InGa2AlSb4 in Pmm2, neutral Al interstitial, under -2.25% of biaxial strain in the (100) plane ({100} on the underlying tetragonal axes), 32-atom cell, from the pure elements | PBEsol (remark: doubtful) | formation enthalpy 1.92 eV
Y4AsO4Cl in P2/m, neutral O vacancy (site 2 of 2), 30-atom cell, from the pure elements | MACE-MPA-0 (machine-learned potential) | formation enthalpy 6.63 eV
BaMg2Zn2Si3 in P-4m2, neutral Zn vacancy, 32-atom cell, from the pure elements | PBEsol | formation enthalpy 1.12 eV
GeSi7C4 in P3m1, neutral Si vacancy (site 6 of 7), 36-atom cell, from the pure elements | MACE-MPA-0 (machine-learned potential) (remark: doubtful: it includes the strain energy of another functional's geometry) | formation enthalpy -0.96 eV
CaZn2AsSb in P3m1, trigonal, neutral zinc monovacancy (4-fold site), 30-atom supercell, referenced to the pure elements | PET-MAD-S 1.6 (machine-learned potential) | formation enthalpy 1.27 eV
CuBiOTe in P4/nmm, tetragonal, neutral bismuth monovacancy, 32-atom supercell, referenced to the pure elements | PBE | formation enthalpy 0.18 eV
AlVN2H in P-6m2, neutral V vacancy, under +2% of biaxial strain in the (0001) plane (on the ordered crystal's own axes), 35-atom cell, from the pure elements | PW91 (remark: doubtful: it includes the strain energy of another functional's geometry) | formation enthalpy 6.49 eV
V3CN2 in P-3m1, trigonal, neutral vanadium monovacancy (next to 6 N), 24-atom supercell, referenced to the pure elements | PBEsol (remark: doubtful: it includes the strain energy of another functional's geometry) | formation enthalpy 2.12 eV
zinc-blende indium antimonide in F-43m, cubic, neutral indium self-interstitial, 32-atom simulation cell, In-rich chemical potentials | PBE (remark: doubtful) | formation enthalpy 1.10 eV
SnGeSi2O8 in C2/m, neutral Ge-on-Si antisite, 36-atom cell, from the pure elements | PBEsol | formation enthalpy 2.90 eV
Cd6ZnS7 in R3, rhombohedral, neutral sulfur monovacancy (site 3 of 3), 28-atom supercell, referenced to the pure elements | PBEsol | formation enthalpy 2.71 eV
IrAgSi2 in Pmn21, orthorhombic, neutral iridium monovacancy, 32-atom supercell, referenced to the pure elements | MACE-MPA-0 (machine-learned potential) | formation enthalpy 2.06 eV
KBe2BO3F2 in R32, rhombohedral, neutral lithium interstitial, 36-atom supercell, referenced to the pure elements | PBEsol | formation enthalpy 1.55 eV
selenium in P3121, trigonal, neutral selenium vacancy, 27-atom supercell, referenced to the pure elements | AM05 (remark: doubtful: it includes the strain energy of another functional's geometry) | formation enthalpy 0.86 eV
GeSi7 in P-43m, neutral Si vacancy (next to 1 Ge and 3 Si), 32-atom cell, Ge-rich | MACE-MPA-0 (machine-learned potential) | formation enthalpy 2.43 eV
Ba3ZrRu2O9 in P63/mmc, hexagonal, neutral oxygen monovacancy (next to 2 Ru), 30-atom supercell, referenced to the pure elements | PW91 (remark: doubtful: it includes the strain energy of another functional's geometry) | formation enthalpy 3.48 eV
ruthenium in Fm-3m, cubic, neutral hydrogen interstitial, 27-atom supercell, referenced to the pure elements | SevenNet-0 (machine-learned potential) | formation enthalpy 1.00 eV
MgCdSn2O6 in R3, rhombohedral, neutral magnesium monovacancy, 40-atom supercell, referenced to the pure elements | PBE+D3 (remark: doubtful: it includes the strain energy of another functional's geometry) | formation enthalpy 9.22 eV
SnSiO4 in P-421m, neutral Si vacancy, 24-atom cell, from the pure elements | SevenNet-l3i5 (machine-learned potential) | formation enthalpy 12.82 eV
Y2GeI2 in R-3m, rhombohedral, neutral germanium monovacancy, 35-atom supercell, referenced to the pure elements | LDA (remark: doubtful: it includes the strain energy of another functional's geometry) | formation enthalpy 2.52 eV
niobium monosulfide in P-3m1, trigonal, neutral carbon interstitial, 36-atom simulation cell, Nb-rich chemical potentials | PET-OMat-S (machine-learned potential) | formation enthalpy 3.07 eV
nickel gallium sulfide, neutral nickel monovacancy in a sheet, 28-atom supercell, referenced to the pure elements | MACE-MPA-0 (machine-learned potential) | formation enthalpy 1.09 eV
MoRu7 in Cmm2, neutral Mo vacancy, 32-atom cell, Mo-rich | r²SCAN (remark: doubtful: it includes the strain energy of another functional's geometry) | formation enthalpy 2.77 eV
SnGe2Si3N8 in Pm, monoclinic, neutral nitrogen monovacancy (site 1 of 8), 28-atom supercell, referenced to the pure elements | PBEsol | formation enthalpy 3.63 eV
WVSe4 in P-6m2, hexagonal, neutral tungsten monovacancy, 24-atom supercell, referenced to the pure elements | PBE+D3(BJ) | formation enthalpy 4.77 eV
InGaAlSb3 in Imm2, orthorhombic, neutral aluminum monovacancy, biaxially strained by +2% in the (100) plane (tetragonal {100}), cell of 30 atoms, relative to the elemental phases | PBE+D3(BJ) (remark: doubtful: it includes the strain energy of another functional's geometry) | formation enthalpy 2.20 eV
monoclinic InGaO3 in C2/m, neutral O vacancy (site 1 of 3), 30-atom cell, from the pure elements | r²SCAN | formation enthalpy 4.34 eV
Sn3SSe5 in P3m1, trigonal, neutral selenium monovacancy (site 1 of 5), 36-atom supercell, referenced to the pure elements | PET-OMAD-S (machine-learned potential) (remark: doubtful: it includes the strain energy of another functional's geometry) | formation enthalpy 1.33 eV
Li2RhPtGa4 in R-3m, rhombohedral, neutral lithium monovacancy, 32-atom supercell, referenced to the pure elements | r2SCAN+rVV10 | formation enthalpy 0.57 eV
In2Ga3N5 in Cm, neutral N vacancy (site 2 of 5), 30-atom cell, from the pure elements | PET-OMat-S (machine-learned potential) | formation enthalpy 2.17 eV
In3Al2AsSb4 in Cm, monoclinic, neutral antimony antisite on the indium site (site 3 of 3), 30-atom supercell, referenced to the pure elements | PBE (remark: doubtful) | formation enthalpy 1.05 eV
CoNi3Si8 in Pmmm, orthorhombic, neutral cobalt antisite on the nickel site (site 2 of 2), 24-atom supercell, referenced to the pure elements | PBEsol | formation enthalpy -0.62 eV